DFT results

Task: estimate the DFT (PBEsol) result for calcite CaCO3 in R-3c (+0.8% biaxial strain in the (0001) plane).
Answer: conduction-band effective mass 1.74 mₑ